Simulation summary

MnSi₃₁B₁₆P₁₆ in C2 | r2SCAN | modulus of rigidity 95 GPa | E-modulus 227 GPa
Zn₂SiO₄-III | r2SCAN+rVV10 | energy of the next band above the CBM at the same k-point, relative to the CBM 2.17 eV | smallest separation ΔE_min to the next band for near-edge hole states 0.09 eV | hole effective mass in the lightest direction 1.16 m₀ | hole effective mass in the heaviest direction 5.06 m₀ | depth of the highest opposite-spin valence state below the valence band maximum 0.00 eV | energy separation between the highest and second-highest valence bands at the VBM k-point 0.15 eV
Ni₄Al₃Si in Im3̄m | r2SCAN | magnetic moment 0.00 μB per atom
Sc₂ZrN₃ in P3̄m1 | r2SCAN | crystal density 5.33 g/cm^3 | energy above the lowest-energy combination of other phases 11 meV per atom | E_coh 6.82 eV/atom | density of states at the Fermi level 0.16 per eV per atom
Sr₃Ga₄O₉ in P1̄ | HSE06+D3 | formation energy from the elements -2.48 eV/atom
AgCTeO₃F₃ in R3̄ | HSE06 | theoretical direct gap Eg^dir 2.10 eV | theoretical fundamental gap including spin–orbit effects 1.92 eV
LaCoNi₄ (110) surface in Cmmm | r2SCAN | r2SCAN molecular adsorption energy of H₂S -1.02 eV
Ca3Al2Ge3 in Pnma | r2SCAN | magnetic moment 0.00 μB per atom
InSiTe₃ in P3̄1m | r2SCAN+rVV10 | formation energy from the elements -0.30 eV/atom
Ga₃Nb₁₂AsO₃₆ in Cm | r2SCANh | theoretical band-gap energy 3.43 eV
In₁₅GaSb₁₆ (021) surface in Cm | r2SCAN+rVV10 | surface formation energy 0.51 J/m2
Tm3S2 in R-3m, (01-15) surface | r2SCAN (remark: on (01−15), next to Tm) | ΔE‡_diss(NH₃*, r²SCAN) 0.81 eV | r2SCAN dissociative adsorption energy of NH₃ (adjacent fragments) -2.81 eV